We ran transition-state theory on r2SCAN+rVV10 on tricarbonyl(trimethylenemethane)ruthenium adsorbed on a full inhibitor layer of butanethiol (bound by BuSH → C4H9S* + H*; 2.5 per nm²) on TiC(100) (clean surface) (1.21 nm² cell) (remark: not checked against measurements; with estimated vibrations) and found that its Arrhenius activation energy for molecular desorption (250 °C) is 0.51 eV, its lg(A/s⁻¹) for desorption of the undissociated molecule, T = 250 °C is 17.6, its log10(k_des/s⁻¹) for molecular desorption at 150 °C is 11.4 and its log10(k_des/s⁻¹) for molecular desorption at 250 °C is 12.6.
We ran transition-state theory on r2SCAN+rVV10 on MoO2Cl2 adsorbed on a full inhibitor layer of acetic acid (bound by AcOH → C2H3O2* + ½ H2; 7.2 per nm²) on clean Pt(111) (1.67 nm² cell) (remark: not checked against measurements; with estimated vibrations) and found that its Arrhenius activation energy for molecular desorption (400 °C) is 0.47 eV, its lg(A/s⁻¹) for desorption of the undissociated molecule, T = 400 °C is 16.4, its log10(k_des/s⁻¹) for molecular desorption at 250 °C is 11.9 and its log10(k_des/s⁻¹) for molecular desorption at 400 °C is 12.9.
When tris(cyclopentadienyl)lanthanum adsorbed on a full inhibitor layer of (dimethylamino)trimethylsilane (bound by SiMe3(NMe2) + H* → SiC3H9* + C2H7N; 2.8 per nm²) on non-crystalline SiO₂ with 4.1 surface OH groups per square nanometer (1.45 nm² cell) is calculated with transition-state theory on optB88-vdW//r2SCAN+rVV10 (remark: not checked against measurements; one patch of a glass that a learned potential made; the slab has a lower form; with estimated vibrations), the Arrhenius activation energy for molecular desorption (250 °C) is 0.99 eV, the log10(k_des/s⁻¹) for molecular desorption at 150 °C is 5.8, the log10(k_des/s⁻¹) for molecular desorption at 250 °C is 8.0 and the log10(k_des/s⁻¹) for molecular desorption at 350 °C is 9.6.
We ran transition-state theory on rev-vdW-DF2//r2SCAN+rVV10 on MoCl5 adsorbed on a full inhibitor layer of butanethiol (bound by BuSH → C4H9S* + ½ H2; 5.3 per nm²), less one molecule per cell, on O-precovered W(110) (θ = 0.5 ML, threefold hollows, 2×1 structure) (1.70 nm² cell) (remark: not checked against measurements; each molecule is taken to wait as the bound ion; the adsorbed precursor is ionized, so this holds only at about one per cell; the reference layer relaxed to a lower form; with estimated vibrations) and found that its Arrhenius activation energy for molecular desorption (400 °C) is 1.26 eV, its log10(k_des/s⁻¹) for molecular desorption at 250 °C is 4.7, its log10(k_des/s⁻¹) for molecular desorption at 400 °C is 7.4 and its log10(k_des/s⁻¹) for molecular desorption at 550 °C is 9.1.
We ran transition-state theory on r2SCAN+rVV10 on (cyclopentadienyl)indium adsorbed on a full inhibitor layer of aniline (bound by aniline → C6H6N* + ½ H2; 2.6 per nm²) on clean Mo(110) (1.54 nm² cell) (remark: not checked against measurements; with estimated vibrations) and found that its Arrhenius activation energy for molecular desorption (250 °C) is 0.45 eV, its lg(A/s⁻¹) for desorption of the undissociated molecule, T = 250 °C is 16.1, its log10(k_des/s⁻¹) for molecular desorption at 150 °C is 10.7, its log10(k_des/s⁻¹) for molecular desorption at 250 °C is 11.7 and its log10(k_des/s⁻¹) for molecular desorption at 350 °C is 12.4.
When bis(ethylcyclopentadienyl)ruthenium adsorbed on clean Cu(100) (1.01 nm² cell) is calculated with transition-state theory on rev-vdW-DF2//r2SCAN+rVV10 (remark: this method missed its lab check on desorption; crowded by its periodic images), the Arrhenius activation energy for molecular desorption (250 °C) is 0.80 eV, the log10(k_des/s⁻¹) for molecular desorption at 150 °C is 7.5, the log10(k_des/s⁻¹) for molecular desorption at 250 °C is 9.4, the log10(k_des/s⁻¹) for molecular desorption at 350 °C is 10.6 and the log10(k_des/s⁻¹) for molecular desorption at 450 °C is 11.5.
We ran transition-state theory on HSE06-D3(BJ)//r2SCAN+rVV10 on H2 adsorbed on amorphous WO3 with 4.1 OH per nm² (a model of tungsten's native oxide), carrying the product of MoO2(acac)2 → MoO2(acac)* + acac* (1.46 nm² cell) (remark: not checked against measurements; one patch of a glass that a learned potential made; the precursor's own reaction is doubtful) and found that its Arrhenius activation energy for molecular desorption (250 °C) is 0.00 eV, its log10(k_des/s⁻¹) for molecular desorption at 150 °C is 12.6, its log10(k_des/s⁻¹) for molecular desorption at 250 °C is 12.6, its log10(k_des/s⁻¹) for molecular desorption at 350 °C is 12.6 and its log10(k_des/s⁻¹) for molecular desorption at 450 °C is 12.6.
We ran transition-state theory on rev-vdW-DF2//r2SCAN+rVV10 on Hf(NO3)4 adsorbed on a full inhibitor layer of acetic acid (bound by AcOH + OH* → C2H3O2* + H2O; 6.7 per nm²) on non-crystalline HfO₂ with 6.7 surface OH groups per square nanometer (1.19 nm² cell) (remark: not checked against measurements; one patch of a glass that a learned potential made; with estimated vibrations) and found that its Arrhenius activation energy for molecular desorption (250 °C) is 1.38 eV, its log10(k_des/s⁻¹) for molecular desorption at 150 °C is 3.3, its log10(k_des/s⁻¹) for molecular desorption at 250 °C is 6.5 and its log10(k_des/s⁻¹) for molecular desorption at 350 °C is 8.6.
When tricarbonyl(trimethylenemethane)ruthenium adsorbed on a full inhibitor layer of aniline (bound by aniline → aniline*; 1.3 per nm²), less one molecule per cell, on bare Ir(111) (1.59 nm² cell) is calculated with transition-state theory on rev-vdW-DF2//r2SCAN+rVV10 (remark: not checked against measurements; with estimated vibrations), the Arrhenius activation energy for molecular desorption (250 °C) is 2.86 eV, the log10(k_des/s⁻¹) for molecular desorption at 150 °C is -15.2, the log10(k_des/s⁻¹) for molecular desorption at 250 °C is -8.7 and the log10(k_des/s⁻¹) for molecular desorption at 350 °C is -4.3.
When MoF6 adsorbed on hydroxylated (0001) surface of wurtzite ZnO with 5.6 bridging OH groups per nm² (1.08 nm² cell) is calculated with transition-state theory on rev-vdW-DF2//r2SCAN+rVV10 (remark: not checked against measurements; includes a rearrangement of the surface; the polar slab has an unscreened field), the Arrhenius activation energy for molecular desorption (250 °C) is 2.70 eV, the log10(k_des/s⁻¹) for molecular desorption at 150 °C is -14.7, the log10(k_des/s⁻¹) for molecular desorption at 250 °C is -8.6, the log10(k_des/s⁻¹) for molecular desorption at 350 °C is -4.4 and the log10(k_des/s⁻¹) for molecular desorption at 450 °C is -1.4.
When H2 adsorbed on amorphous Ta₂O₅ (4.7 OH/nm²) after O-H* + RuCp2 → O-Ru(C₅H₅)* + CpH (1.27 nm² cell) is calculated with transition-state theory on optB88-vdW//r2SCAN+rVV10 (remark: not checked against measurements; a bond of the adsorbed molecule is much longer than in the gas; one patch of a glass that a learned potential made; the reference surface relaxed to a lower form; the slab has a lower form), the Arrhenius activation energy for molecular desorption (250 °C) is 0.28 eV, the log10(k_des/s⁻¹) for molecular desorption at 150 °C is 12.1 and the log10(k_des/s⁻¹) for molecular desorption at 250 °C is 12.8.
We ran transition-state theory on optB88-vdW//r2SCAN+rVV10 on H2 adsorbed on TiN(111) whose next N layer is entirely O, with one O in three carrying H, and with the surface product of O-H* + MoOF₄ → O-MoOF₃* + HF (0.93 nm² cell) (remark: not checked against measurements) and found that its Arrhenius activation energy for molecular desorption (250 °C) is 0.04 eV, its log10(k_des/s⁻¹) for molecular desorption at 150 °C is 11.6, its log10(k_des/s⁻¹) for molecular desorption at 250 °C is 11.7, its log10(k_des/s⁻¹) for molecular desorption at 350 °C is 11.7 and its log10(k_des/s⁻¹) for molecular desorption at 450 °C is 11.8.
When bis(ethylcyclopentadienyl)ruthenium adsorbed on a full inhibitor layer of FC6H4NH2 (bound by FC6H4NH2 → C6H5NF* + ½ H2; 2.5 per nm²), less one molecule per cell, on bare Ru(0001) (1.57 nm² cell) is calculated with transition-state theory on rev-vdW-DF2//r2SCAN+rVV10 (remark: not checked against measurements; with estimated vibrations), the Arrhenius activation energy for molecular desorption (250 °C) is 0.76 eV, the log10(k_des/s⁻¹) for molecular desorption at 150 °C is 9.2, the log10(k_des/s⁻¹) for molecular desorption at 250 °C is 11.0 and the log10(k_des/s⁻¹) for molecular desorption at 350 °C is 12.1.
We ran transition-state theory on r2SCAN+rVV10 on dichlorobis(cyclopentadienyl)hafnium adsorbed on clean c-TaN(100), distorted (1.54 nm² cell) (remark: not checked against measurements; a structure isn't fully relaxed; its electronic state is in doubt; the ideal slab's distortion is peculiar to this cell) and found that its Arrhenius activation energy for molecular desorption (250 °C) is 2.61 eV, its lg(A/s⁻¹) for desorption of the undissociated molecule, T = 250 °C is 18.6, its log10(k_des/s⁻¹) for molecular desorption at 150 °C is -12.5, its log10(k_des/s⁻¹) for molecular desorption at 250 °C is -6.6, its log10(k_des/s⁻¹) for molecular desorption at 350 °C is -2.5 and its log10(k_des/s⁻¹) for molecular desorption at 450 °C is 0.3.
We ran transition-state theory on rev-vdW-DF2//r2SCAN+rVV10 on tetrakis(dimethylamido)hafnium adsorbed on clean Rh(111) (0.99 nm² cell) (remark: this method missed its lab check on desorption; crowded by its periodic images; its electronic state is in doubt; r2SCAN+rVV10's magnetism here may be an artefact) and found that its Arrhenius activation energy for molecular desorption (250 °C) is 3.24 eV, its log10(k_des/s⁻¹) for molecular desorption at 150 °C is -15.0, its log10(k_des/s⁻¹) for molecular desorption at 250 °C is -7.6, its log10(k_des/s⁻¹) for molecular desorption at 350 °C is -2.6 and its log10(k_des/s⁻¹) for molecular desorption at 450 °C is 1.0.
We ran transition-state theory on optB88-vdW//r2SCAN+rVV10 on MoCl5 adsorbed on Si₀.₅Ge₀.₅(100) whose mixed Si-Ge dimers bear OH on Si and H on Ge, on alternating sides of the row (1.22 nm² cell) (remark: not checked against measurements; one random arrangement of the alloy) and found that its Arrhenius activation energy for molecular desorption (250 °C) is 1.59 eV, its log10(k_des/s⁻¹) for molecular desorption at 150 °C is -1.7, its log10(k_des/s⁻¹) for molecular desorption at 250 °C is 2.0, its log10(k_des/s⁻¹) for molecular desorption at 350 °C is 4.4 and its log10(k_des/s⁻¹) for molecular desorption at 450 °C is 6.2.